Simulation summary

Calculations on the (0001) surface of CsCu4As2 (P63/mmc) with r²SCAN+rVV10 yield a workfunction of 1.54 eV.

Calculations on CsPd3Hg5 (P6/mmm) with r²SCAN yield a theoretical band gap Eg of 0.00 eV.

Calculations on Rh2InSn2 (P-3m1) with r²SCAN yield a formation enthalpy of -0.46 eV atom⁻¹.

Calculations on the (0001) surface of zinc silicon arsenide (ZnSiAs2) (R3m) with r²SCAN yield a surface formation energy of 0.47 J m⁻².